Compound & Method & Remark & Result \\
\hline
surface reaction C5H5* + O* → cyclo[CCHCHCHCH]* + OH* over Mo(321) & harmonic transition-state theory on r2SCAN+rVV10//rev-vdW-DF2 & the same calculation in rev-vdW-DF2 missed its lab check on barriers & common logarithm of the rate constant of the forward reaction in s⁻¹ per site, at 200 °C and unit coverages 0.5; common logarithm of the rate constant of the forward reaction in s⁻¹ per site, at 300 °C and unit coverages 2.7; common logarithm of the rate constant of the forward reaction in s⁻¹ per site, at 400 °C and unit coverages 4.2; common logarithm of the rate constant of the back reaction in s⁻¹ per site, at 300 °C and unit coverages 7.1 \\
Zn(C$_2$H$_5$)F* → Zn(C$_2$H$_5$)* + F* on Ru(0001) & harmonic transition-state theory on RPBE//rev-vdW-DF2 & - & 200 °C forward rate constant, log10(k/s⁻¹) 13.0; 300 °C forward rate constant, log10(k/s⁻¹) 13.1; 400 °C forward rate constant, log10(k/s⁻¹) 13.1; common logarithm of the rate constant of the back reaction in s⁻¹ per site, at 300 °C and unit coverages 11.0; log10 of the reaction probability per incident gas molecule at 300 °C 0.0 \\